{"compound": "c-boron nitride", "system": "carbon–hydrogen complex (C_B–H_i), charge +1, spin 1/2, about C3v symmetry, nucleus: B with 4 N at 1.54 to 1.62 Å, 2.58 Å from the atom with the most spin, mean of 6 alike", "method": "HSE", "quadrupole coupling eQVzz/h of ¹¹B [MHz]": 0.79, "field-gradient asymmetry η": 0.18, "net spin on the atom (in its Voronoi cell) [electrons]": 0.006, "net s spin on the atom (in its PAW sphere) [electrons]": 0.001, "net p spin on the atom (in its PAW sphere) [electrons]": 0.003}